Crystal, Space group, Theory, Remark, Highest phonon wavenumber at q = 0 (without LO–TO splitting) [cm^-1]
tetragonal KZn4Sb3, "P4/mmm, #123", DFT-HSE06, without LO-TO splitting, 191
tetragonal Ti2WNbRu4, "P4/mmm, #123", MACE-MPA-0 (machine-learned potential), without LO-TO splitting, 257